Calculated properties

1. SiH2(NHtBu)2 adsorbed on α-cristobalite SiO2(101) with 4.9 single silanols per nm², coverage 0.61 per nm², intact: r²SCAN+rVV10 shortest hydrogen bond (O-H···N, from the surface's H to the acceptor) 1.72 Å, largest change in Si-N bond length on adsorption 0.038 Å, largest change in C-N bond length on adsorption 0.026 Å, largest change in Si-H bond length on adsorption -0.018 Å